Simulation summary

Q: What does HSE06-D3(BJ)//r²SCAN+rVV10 give for the reaction Zr* + 4 F* + 2 SiBr4(g) → Zr vacancy + ZrF2Br2(g) + 2 SiFBr3(g) at a top Zr atom (originally bonded to 6 F; already out on the surface, 6.4 Å from its lattice site) on fluorinated m-ZrO2(-111), F areal density 18.0 × 10¹⁴ cm⁻² (on a reconstructed surface, cell area 1.33 nm²) (remark: r2SCAN+rVV10 missed its lab check on which materials etch; the surface has many rebuilt forms, and lower ones may exist; the surface is metastable, as it has a lower form)?
A: The overall reaction energy per atom removed is 1.89 eV.

Task: estimate the r²SCAN result for the N primary knock-on atom (PKA) in Si2N2O (sinoite-type, a > b > c, coordinated by 3 Si, 200-atom cell, T = 0 K, initial velocity along [0.71 -0.33 1], 32° from a bond vector toward a neighbor, aimed to miss the Si atom 1.4 Å ahead by 0.9 Å, one run at a recoil energy of 29.7 eV) (remark: not checked against measurements).
Answer: energy stored in the relaxed damage 9.92 eV

Q: What does HSE06//r²SCAN+rVV10 give for the removal of one surface atom as In(g) on clean InP(110) surface after uptake of 1.4 N atoms/nm² (surface unit cell of 1.47 nm²) (remark: not checked against measurements; a rebuilt layer, which a real surface needn't reach; an upper bound; this coverage is unstable against its neighbours, or a lower structure was missed)?
A: The removal energy (at the easiest site found, with any ligands taken from the surface) is 2.76 eV.

Task: estimate the GGA-PBEsol result for the band of the rock of CH3 bonded to O (6 modes per cell) at the reacting site after the step O-H* + Si(nPr)(OMe)3 → O-Si(OMe)3* + C3H8 on a-SiO2 terminated by OH at an areal density of 4.1 nm⁻² (1.5 nm² supercell) (remark: such values missed their lab check in r2SCAN+rVV10; one small patch, and a learned potential made the glass; the product may have lower forms).
Answer: harmonic wavenumber (intensity-weighted mean) 1161 cm-1

Q: What does RPBE at r²SCAN's lattice give for a defect pair of an O-site vacancy and Al replacing Si in zircon-type HfSiO4 (charge 0, Cs symmetry, local vibrational mode: the highest of 2, in a phonon gap) (remark: its lab check passed, but had no case like this)?
A: The harmonic wavenumber is 827 cm-1.

Task: estimate the PBEsol (partly with r²SCAN force constants) + T-matrix result for Zn on Ga's site in α-Ga2O3 (R-3c) (charge +1, 2 unpaired electrons) (remark: not checked against measurements; the defect's scattering is probably a little low; a charged defect's resonance can depend on the cell's size; leaves out scattering by the defect's spin or reorientation; the change in the bonds probably reaches beyond the atoms calculated; sensitive to a small gap between the defect's levels).
Answer: lowest resonant phonon-scattering frequency (sharp or broad, from the scattering phase shifts) 3.9 THz

Task: estimate the ωB97M-V/C-PCM//B3LYP-D4 result for NH3-mediated Si–N bond cleavage in the Si(NH2)3-NH2 cluster model of SiN_x in water (3 added explicit waters, c(etchant) = 1 mol/L, along the associative path) (remark: this method missed its lab check; ωB97M-V's Si-N barriers are far below those from measured etch rates).
Answer: Gibbs energy barrier at 25 °C (largest rise from the reactants or any minimum reached first) 87.5 kJ/mol and log10 of the Eyring rate per bond in s⁻¹ (25 °C, 1 mol/L of etchant) -2.5

Task: estimate the r²SCAN+rVV10 result for one Ne atom in MgAl2O4 glass (remark: not checked against measurements; a learned potential made the glass).
Answer: barrier to permeation (highest point of the easiest path through the glass, relative to the free gas, median over 5 cells) 2.38 eV, barrier to permeation with zero-point energy (highest point of the easiest path through the glass, relative to the free gas, median over 5 cells) 2.43 eV, barrier to diffusion (highest point of the easiest path through the glass, relative to the lowest site, median over 5 cells) 2.16 eV and barrier to diffusion with zero-point energy (highest point of the easiest path through the glass, relative to the lowest site, median over 5 cells) 2.16 eV